Al segregated at the fcc Ir Σ5 (210)[001] symmetric tilt GB, replacing Ir, 3.03 solute atoms per nm² / PBEsol + Landauer transport (remark: the same calculation in r2SCAN missed its lab check on pure metals' clean boundaries; may not be converged) / added area-specific resistance vs. the undoped boundary: 0.316 fΩ m² / RA: 0.764 fΩ m² / mean electron reflection probability: 61.2 % / areal Landauer conductance: 0.8010 ×10¹⁵ S/m²
bare (100)-oriented silicon surface with asymmetric dimers in a primitive (2×2) pattern, O atom (bonded to C, and to Si of the surface; O-C 1.31 Å, O-surface Si 1.83 Å) of intact adsorbed Mo(CO)6, θ = 0.85 nm⁻² / PBEsol ΔSCF on r²SCAN+rVV10 geometries (remark: its lab check passed, but had no case like this; at best metastable, as a reacted form is lower; less sure, as electrons probably drifted into a level that the hole pulls down) / O 1s XPS peak position on a binding-energy scale zeroed at the adsorbate-free surface's vacuum level and calibrated with one measured line: 537.27 eV
the reaction CH2C(C)CHO* + O* → CH2C(C)CO* + OH* on Ru(10-15) / rev-vdW-DF2 / breaking C-H bond distance at the TS: 1.50 Å / hydrogen-oxygen distance in the activated complex (bond being formed): 1.34 Å / abs(ν_imag) at the TS, rigid slab: 1699 1/cm / net Bader charge of the adsorbate at the transition state: -1.99 e / zero-point energy correction to the forward activation energy: -0.18 eV
gas-phase reaction Pt(CO)3(PH3) → Pt(CO)3 + PH3 / a collision-limit estimate on CCSD(T)//PBE0-D3(BJ) (remark: not checked against measurements) / log10 k_∞ (s⁻¹), upper bound, 200 °C: 11.2 / log10 k_∞ (s⁻¹), upper bound, 300 °C: 12.3 / log10 k_∞ (s⁻¹), upper bound, 400 °C: 13.1
transfer of one hydrogen atom from adsorbed Mo(NH3)F4 to the Mo/N-terminated β-Mo2N(001) surface to leave adsorbed Mo(NH2)F4 / rev-vdW-DF2 (remark: this method missed its lab check) / intrinsic activation energy of the surface step, from the adsorbed reactant: 1.03 eV
tetragonal P42/nmc Hf0.5Zr0.5O2 with Ca substituting 3.12% of the cation sites and charge-compensating vacancies on 1.56% of the O sites, film constrained in plane to the (001) net of the polar phase, biaxially strained by 0%, own lowest-energy orientation, alloy modeled by one Zr16Hf15CaO63 SQS / LDA (remark: the same calculation in r2SCAN+rVV10 missed its lab check) / relative energy (polar Pca2_1 film = 0): 31.9 meV per formula unit
[La(H2O)9]³⁺(aq) + HO2⁻(aq) ⇌ [La(HO2)(H2O)7]²⁺(aq) + 2 H2O, ligand, in any protonation state: peroxide / ωB97M-V/SMD//B3LYP-D4 with no outer waters (remark: this method missed its lab check; the method's mean absolute error on like measurements is 8.1 log units) / base-10 logarithm of the binding constant K at 25 °C: 10.6 / ΔG° of reaction at 25 °C: -60.5 kJ/mol
one Re atom on free-standing monolayer 1H-MoS2 with a 21.8° tilt boundary of pentagons and heptagons, with S-S bonds / rev-vdW-DF2 on r²SCAN+rVV10 geometries (remark: the same calculation in r2SCAN+rVV10 missed its lab check) / energy at the most stable site relative to an adatom on the pristine sheet: -6.24 eV
gaseous SnI3⁺, singlet, cation of: tin triiodide / ωB97X-D3(BJ) / Sn–I distance (center to ligand): 2.547 Å / bond angle ∠(I–Sn–I): 120 deg
a-HfO2 with a surface OH coverage of 6.7 per nm², reaction O-[C4H12NSi]* + HfCl4 → O-HfCl3* + [C4H12NSi]Cl at a full inhibitor layer of bis(dimethylamino)dimethylsilane (bound by SiMe2(NMe2)2 + H* → SiC4H12N* + C2H7N; 1.7 per nm²), less one molecule per cell,, lateral cell area: 1.19 nm² / optB88-vdW//r²SCAN+rVV10 (remark: not checked against measurements; from a constrained structure, not a true saddle; one patch of a glass that a learned potential made; other bonds change too) / energy of the transition state with respect to the separated reactants: -0.29 eV / activation barrier from the adsorbed state: 1.77 eV
a-Si3N4 with 4.3 NH2/nm² and 4.3 NH/nm², reaction N-H* + Mo(NMe2)4 → N-Mo(NMe2)3* + HNMe2 (Mo(NMe2)4 = tetrakis(dimethylamido)molybdenum) at a full inhibitor layer of acetic acid (bound by AcOH + NH2* → C2H3O2* + NH3; 4.3 per nm²), lateral cell area: 1.16 nm² / rev-vdW-DF2//r²SCAN+rVV10 (remark: not checked against measurements; its edge-sharing tetrahedra may be unusually reactive; one patch of a glass that a learned potential made; the slab has a lower form) / energy of the transition state with respect to the separated reactants: 1.43 eV / activation barrier from the adsorbed state: 2.03 eV / shift of the transition-state energy by the inhibitor, inhibited less uninhibited surface, each at its best site: 1.39 eV
gas-phase reaction SiH3(NHMe) → SiH4 + HN=CH2 / transition-state theory on ωB97M-V//PBE0-D3(BJ) (remark: not checked against measurements) / lg(k∞/s⁻¹) at T = 200 °C: -25.1 / lg(k∞/s⁻¹) at T = 300 °C: -18.5 / lg(k∞/s⁻¹) at T = 400 °C: -13.9
RhH(PF3)4 on P-precovered Rh(111) (5.1 P/nm²), simulation cell of 1.57 nm² in the surface plane / r²SCAN+rVV10//rev-vdW-DF2 (remark: the same calculation in rev-vdW-DF2 missed its lab check on clean surfaces; the slab's lower magnetic state isn't used) / adsorption energy E_ads (negative = bound): -0.72 eV
InGaZnO4 (P2/m, no. 10), N at the O position (N_{O}), Ga and Zn ordered in rows, charge +4, C1 symmetry, local vibrational mode: the highest of 3 found about its light atoms / PBEsol at r²SCAN's lattice (remark: its lab check passed, but had no case like this; further local modes may be missing) / harmonic vibrational frequency: 1093 1/cm
diamond (C), Ni interstitial (Ni_{i}), with 1 × 10²⁰ cm⁻³ of charge-neutral defects / PBEsol (partly with r²SCAN force constants) + T-matrix and Boltzmann transport (remark: the same calculation in r2SCAN missed its lab check; from a small supercell, whose images affect the defect strongly) / avg. phonon-defect relaxation rate 1/τ_def (f = 4 THz): 260 ns⁻¹ / avg. phonon-defect relaxation rate 1/τ_def (f = 6 THz): 140 ns⁻¹ / avg. phonon-defect relaxation rate 1/τ_def (f = 8 THz): 56 ns⁻¹ / avg. phonon-defect relaxation rate 1/τ_def (f = 12 THz): 88 ns⁻¹ / avg. phonon-defect relaxation rate 1/τ_def (f = 16 THz): 170 ns⁻¹ / avg. phonon-defect relaxation rate 1/τ_def (f = 24 THz): 170 ns⁻¹
Si-O bond breaking by F⁻ (aqueous, SiO_xN_y cluster model Si(NHSiH3)(OSiH3)(OH)-OSiH3), plus 3 explicit H2O, etchant conc. 1 M, proceeding associatively / LC-ωPBE-D3(BJ)/SMD//B3LYP-D4 (remark: this method missed its lab check; the change with temperature is unreliable) / lg(k/s⁻¹) per bond from Eyring theory at 80 °C and c(etchant) = 1 mol/L: -0.5
gaseous RuCl2(CO)4⁻, doublet, in loosely held pieces, anion of: tetracarbonyldichlororuthenium / ωB97X-D3(BJ) / Hirshfeld charge on Ru: 0.25 e / per-atom Cl Hirshfeld charge: -0.41 e / Hirshfeld ρ_s(Ru): 0.62 / integrated spin density on each Cl atom (Hirshfeld partitioning): 0.04
bare MgO(100), ligand transfer O* + SF4 → O-SF3* + F*, which hands F to a top Mg atom (originally bonded to 5 O), 1.41 nm² cell / rev-vdW-DF2//r²SCAN+rVV10 (remark: not checked against measurements) / ΔE_ads before reaction (negative if bound): -1.22 eV / energy change from the separated reactants to the product: -0.72 eV / lowest reaction energy found among the sites, separated reactants to product: -0.93 eV
amorphous ternary oxide containing indium and zinc in a mole ratio of 2 to 1, O atom (bonded to 3 In and 1 Zn; 3.74 Å from the defect) at an O vacancy holding two H (charge +2; as one H on metal and a hydroxyl; the missing O was bonded to 2 In and 2 Zn; nearest metals In at 2.0 Å, Zn at 2.1 Å, In at 2.7 Å, Zn at 3.3 Å and Zn at 3.4 Å) / HSE06 on r²SCAN geometries (remark: such values missed their lab check; a learned potential made the glass) / ¹⁷O quadrupolar coupling constant C_Q: 2.86 MHz
OH-terminated a-SiO2 with 0.7 HF/nm² adsorbed (rearranged structure), reaction HF(g) → HF(surface, split or whole), lateral cell area of 1.45 nm² / rev-vdW-DF2//r²SCAN+rVV10 (remark: not checked against measurements; a rebuilt layer, which a real surface needn't reach; one patch of a glass that a learned potential made) / average reaction energy from zero to this coverage: -1.09 eV
clean tungsten (110) surface, reaction [CH2O]* + Mo(NtBu)2(NMe2)2 → NMe2* + [CH2O]Mo(NtBu)2(NMe2)* (Mo(NtBu)2(NMe2)2 = bis(tert-butylimido)bis(dimethylamido)molybdenum) at a full inhibitor layer of trimethoxy(propyl)silane (bound by Si(nPr)(OMe)3 → SiC5H13O2* + CH2O* + ½ H2; 2.0 per nm²), lateral cell area: 1.48 nm² / r²SCAN+rVV10 (remark: an unconfirmed saddle) / d_TS(Mo–O), reacting atoms: 2.17 Å / d_TS(Mo–N), reacting atoms: 3.07 Å / d_TS(N–W), reacting atoms: 2.13 Å
In4AsP3 (P-43m), interstitial Cu, an ordered alloy, with the pure elements as reservoirs / r²SCAN+rVV10 with HSE06 band edges (remark: a lower state may be missing; not checked against measurements) / midgap formation energy: 0.96 eV / ground-state defect charge for E_F − E_V = E_g/2: 1 e
gaseous Fe(CO)4(N2) / PBE0-D3(BJ) / total dipole moment: 0.82 D / ε_HOMO: -7.11 eV / calculated H-L gap: 5.70 eV / ZPE correction to the electronic energy: 113.2 kJ/mol / S°(298 K): 434 J/(mol K) / strongest IR band position (harmonic): 2100 1/cm
protonolysis reaction Pt(CH2CHCH2)2(g) + HCl(g) → Pt(CH2CHCH2)Cl(g) + CH3CHCH2(g) / ωB97X-D3(BJ) / Pt-Cl distance (new bond, first product): 2.24 Å / MBO(Pt–Cl) for the new bond in the first product: 0.94 / Hirshfeld charge of Pt in the first product: 0.25 e / length of the newly formed H–C bond in the second product: 1.10 Å / H-C Mayer BO (bond formed, product 2): 0.96